Calculated properties

We ran DFT-r2SCAN on ordered Hf3Sn0.5Ge0.5N (space group #38) (1 + 1 superlattice) and found that its mean distance from Sn to its 8 nearest neighbours is 2.906 Å.